Simulation summary

When Sn3(SO4)2(SeO4)4 (P21/c) is calculated with r2SCAN+rVV10, the magnetic moment is 0.00 μB/atom. When PbMg3Cd4Zn8Se16 (P-4m2) is calculated with HSEsol, the magnetic moment is 0.00 μB/atom. When ScHf3C4 (P2/m) is calculated with r2SCAN meta-GGA, the shear modulus is 144 GPa and the Young's modulus is 342 GPa. We ran r2SCAN meta-GGA on a (111)-oriented GaCrO4 surface (Cmcm) and found that its ionization potential is 6.46 eV.